Formula, Symmetry, Theory, Remark, Magnetization M [Bohr magnetons per atom]
hexagonal AgTa₄S₈, P6₃/mmc, r2SCAN, -, 0.00
CuHf4Se4S4, F-43m, r2SCAN, -, 0.00
Ta5SbSe3, Cm, r2SCAN+rVV10, -, 0.00
trigonal Sr₃Ni₄, P31m, r2SCAN+rVV10, the magnetic order is undecided, 0.12
cubic Er₃Au₃Sb₄, I4̄3d, r2SCAN, 4f moments left out, 0.00
Hf6TiN8, P63mc, r2SCAN, -, 0.00
triclinic Ga₇RhTi₈O₂₈, P1, r2SCAN, -, 0.00
orthorhombic HfMoCo₂Si₂, Pmc2₁, r2SCAN+rVV10, the magnetic order is undecided, 0.00